DFT results

| Formula | Symmetry | Case | Functional | Remark | Result | measured |
|---|---|---|---|---|---|---|
| GeSbTe3 | P21/m | - | rVV10 | - | volume 31.6 Å³/atom | - |
| Mo4Cr5 | I4/mmm | - | PBEsol | - | elastic constant C33 486.0 GPa; elastic constant C44 103.0 GPa; Poisson's ratio (Hill average) 0.303; longitudinal speed of sound in a polycrystal 6.956 km/s; transverse speed of sound in a polycrystal 3.699 km/s; elastic Debye temperature 521.6 K | - |
| Fe (elemental iron) | Fm-3m | (001) surface plane, thickness t = 6.8 Å | r2SCAN | - | work function 4.96 eV | Fe (Im-3m): work function 4.4 eV ((001) face, approximate value) |
| GaAl2PSb2 | P1 | Se substituting for Sb (site 2 of 4), 1 in 8 | LDA | doubtful: it includes the strain energy of another functional's geometry | substitution energy -0.56 eV | - |
| TaNbW2 | Fm-3m | (110) surface, 11.3 Å film | HISS | - | theoretical band gap 0.00 eV | - |
| ZnV2O6 (zinc metavanadate) | Amm2 | neutral O vacancy (2-fold site), 36-atom simulation cell | r2SCAN | - | largest shift of a host atom 0.500 Å | - |
| Al5P3AsSb | R3m | (11-20) surface, 8.0 Å film | HSE06 | - | mean distance to the nearest neighbour 2.385 Å; distance between the film's outermost nuclei 7.332 Å; shortest distance between two atoms 2.316 Å | - |
| α-PbO2-type manganous fluoride | - | neutral Mn vacancy, 24-atom simulation cell | r2SCAN | - | net spin moment of the cell 3 μB; largest spin moment on one atom 4.378 μB | - |